r2SCAN+D3(BJ) predicts that HfSn3S8 in No. 12 (+0.5% biaxial strain in the (100) plane) has an electron effective mass of 0.48 m0.
DFT-PBEsol gives a sheet of MoS2 (+2.4% biaxial strain in its plane) a conduction band minimum below the vacuum level of 4.57 eV.
PET-OMAD-S+D3(BJ) (machine-learned potential) gives ordered InP0.5As0.5 in No. 156 a bulk modulus of 64 GPa.
DFT-PBE gives HfV2C2Si in No. 156 (-3.6% biaxial strain in the (0001) plane) (remark: doubtful) an elastic strain energy of 30.01 meV atom⁻¹.